DFT results

- substrate-free Hf0.5Zr0.5O2 film 6 cation layers thick, cut parallel to the (100) plane of the antipolar Pbca crystal, Miller indices referred to a 10.0 × 5.2 × 5.1 Å cell, alternating Hf and Zr planes, 1 HF adsorbed per 27 Å² cell on each surface: r²SCAN+rVV10 (remark: not checked against measurements) mean bond length of F bound to 1 cation (at the surface) 1.96 Å, mean Bader charge of F bound to 1 cation (at the surface) -0.73 e, mean bond length of O bound to 2 cations (at the surface) 1.97 Å, mean Bader charge of O bound to 2 cations (at the surface) -1.21 e, mean bond length of O bound to 4 cations (at the surface) 2.20 Å, mean Bader charge of O bound to 4 cations (at the surface) -1.36 e